Simulation summary

* monoclinic HfO2 (space group P21/c), C on O's site next to Zr on Hf's site, charge -1, spin 1/2, on the O site with 4 Hf at a mean 2.20 Å, about C1 symmetry, nucleus: O with 3 Hf at 2.12 to 2.28 Å and 1 Zr at 2.29 Å, 2.69 Å from the atom with the most spin: DD-PBE0 on HSE06 geometries (remark: this charge is never the stable one) a_iso(¹⁷O) -16.5 MHz, anisotropic ¹⁷O hyperfine coupling constant b (A∥ = a + 2b) -5.10 MHz, ¹⁷O nuclear quadrupole coupling e²Qq/h -0.82 MHz, Voronoi spin population of the atom 0.034 electrons
* baddeleyite (zirconia), complex formed by Ti on the Zr site and C on the O site, charge -1, spin 1/2, on the O site with 4 Zr at a mean 2.21 Å, about C1 symmetry, nucleus: O with 1 Ti at 2.02 Å and 2 Zr at 2.06 to 2.13 Å, 2.74 Å from the atom with the most spin: HSE (remark: this charge is never the stable one) a_iso(¹⁷O) -6.97 MHz, anisotropic ¹⁷O hyperfine coupling constant b (A∥ = a + 2b) -2.33 MHz, ¹⁷O nuclear quadrupole coupling e²Qq/h -1.36 MHz, electric field gradient asymmetry parameter 0.27, Voronoi spin population of the atom 0.014 electrons, s-projected spin magnetization within the atom's PAW sphere 0.001 electrons